Computed values

1. C dangling bond (backed by three Si, a C adatom over a second-layer C) near the interface of SiO2 on the polar faces of 4H-SiC, 0.4 Å into the a-SiO₂ from interface 1, (0001) Si face of 4H-SiC in contact with SiO₂: TASK (remark: one site in one model; the same calculation in HSE06 missed its lab check) transition level above valence band of 4H-SiC (+1/0) 2.08 eV, transition level above valence band of 4H-SiC (0/-1) 2.90 eV